Calculated properties

Task: estimate the harmonic transition-state theory on RPBE//rev-vdW-DF2 result for the reaction N2H4* → 2 NH2* on Mo(110) precovered with 4.5 N(CH3)2 per nm² (1.12 nm² cell) (remark: the layer rearranges into a higher form than its reference, and a lower one may exist; the barrier may be too high, as the path starts above the reactants' lowest state; the reactant is unbound in this method, so this means little).
Answer: 200 °C forward rate constant, log10(k/s⁻¹) -0.2, 300 °C forward rate constant, log10(k/s⁻¹) 2.0 and 400 °C forward rate constant, log10(k/s⁻¹) 3.6